{"compound": "cubic Cr3Ir", "space_group": "Pm-3n, #223", "system": "platinum at the iridium position (Pt_Ir), 1 in 8", "method": "r²SCAN+SOC", "DOS within ~0.4 eV of EF [states/eV per atom]": 1.297}
{"compound": "monoclinic BrClHTl (010)", "space_group": "Cm, #8", "system": "7.5 Å film", "method": "HSE06", "theoretical direct band gap [eV]": 4.262}
{"compound": "orthorhombic InNOZn (100)", "space_group": "Pca2_1, #29", "system": "8.8 Å film", "method": "HSE06", "theoretical Eg [eV]": 1.51}
{"compound": "trigonal N3NbTaV", "space_group": "P3m1, #156", "system": "carbon at the nitrogen position (C_N) (next to 3 Nb and 3 Ta), 8.33% C", "method": "LDA (VWN)", "DOS within ~0.4 eV of EF [states/eV per atom]": 0.288}
{"compound": "tetragonal CrMn3V4", "space_group": "P4/mmm, #123", "method": "SevenNet-0 (machine-learned potential)", "atomic volume [A^3/atom]": 11.9}
{"compound": "orthorhombic Ni2SbSn (001)", "space_group": "Pmmn, #59", "system": "13.5 Å film", "method": "MS1", "DOS within ~0.2 eV of EF [states/eV per atom]": 0.563}
{"compound": "orthorhombic CoFe3Ni8", "space_group": "Fmmm, #69", "method": "HSE06", "theoretical Eg [eV]": 0.00}
{"compound": "rhombohedral Al2Se6Zn3", "space_group": "R3, #146", "system": "tin at the aluminum position (Sn_Al) (site 1 of 2), 1 in 8", "method": "r2SCAN", "a-axis lattice constant [Å]": 6.908, "c lattice constant [Å]": 19.36, "average distance from the dopant site to its 4 nearest neighbors [Å]": 2.713, "ΔV/V (per-atom volumes) [%]": 1.254}
{"compound": "orthorhombic S2Sc2Se (100)", "space_group": "Immm, #71", "system": "3.7 Å film", "method": "GAM", "ionization potential (IP) [eV]": 5.63}
{"compound": "cubic CrMnNb2 (110)", "space_group": "Fm-3m, #225", "system": "8.6 Å film", "method": "PBEsol", "workfunction [eV]": 4.62}
{"compound": "tetragonal Al7MgSr2", "space_group": "P-4m2, #115", "method": "r²SCAN+rVV10", "DOS within ~0.4 eV of EF [states/eV per atom]": 0.236}
{"compound": "monoclinic N2OZr2 (010)", "space_group": "C2/m, #12", "system": "6.4 Å film", "method": "HSE12s", "theoretical direct band gap [eV]": 2.364}